DFT results

When the (010) surface of BaPtZn3 (Cmc21) (6.0 Å film) is calculated with HISS, the D(E) averaged from about 0.2 eV below to about 0.2 eV above EF is 0.520 states/eV per atom.

When ZrTi2Nb6 (010) (C2/m) (6.9 Å thick film) is calculated with DFT-r2SCAN, the D(E) averaged from about 0.2 eV below to about 0.2 eV above EF is 1.309 states/eV per atom.

When V5CoPt4 (110) (P4/mmm) (3.8 Å thick film) is calculated with r2SCAN+rVV10, the D(E) averaged from about 0.2 eV below to about 0.2 eV above EF is 1.231 states/eV per atom.

We ran DFT-PBEsol on CaMgLa2 (110) (P4/mmm) (8.5 Å thick film) and found that its D(E) averaged from about 0.2 eV below to about 0.2 eV above EF is 1.171 states/eV per atom.

We ran AM05 on FeCo4Ni8 (100) (C2/m) (11.7 Å thick film) and found that its D(E) averaged from about 0.2 eV below to about 0.2 eV above EF is 1.263 states/eV per atom, its near-EF spin polarization is -76.38 % and its maximum local spin moment is 2.625 μB.

We ran DFT-r2SCAN on SrCuGe (11-20) (P-6m2) (6.2 Å thick film) and found that its D(E) averaged from about 0.2 eV below to about 0.2 eV above EF is 0.629 states/eV per atom.

When Y3As2Bi (10-10) (P-3m1) (10.7 Å thick film) is calculated with DFT-r2SCAN, the D(E) averaged from about 0.2 eV below to about 0.2 eV above EF is 0.216 states/eV per atom.

We ran r2SCAN+SOC on magnesium germanide (P-62m) and found that its D(E) averaged from about 0.2 eV below to about 0.2 eV above EF is 0.178 states/eV per atom.

When BaCa2Mg (P4/mmm) is calculated with PBEsol+D3, the D(E) averaged from about 0.2 eV below to about 0.2 eV above EF is 1.342 states/eV per atom and the Fermi velocity averaged over the Fermi surface is 2.594 10⁵ m/s.

When ruthenium monoboride (110) (I4_1md) (5.0 Å thick film) is calculated with DFT-r2SCAN, the D(E) averaged from about 0.2 eV below to about 0.2 eV above EF is 0.717 states/eV per atom.

When Ca3Pd4Bi2 (110) (C2/m) (8.4 Å thick film) is calculated with EV93, the D(E) averaged from about 0.2 eV below to about 0.2 eV above EF is 0.469 states/eV per atom.

We ran HSEsol on NbMoCo4 (10-10) (P-3m1) (4.0 Å thick film) and found that its D(E) averaged from about 0.2 eV below to about 0.2 eV above EF is 0.396 states/eV per atom and its near-EF spin polarization is 23.24 %.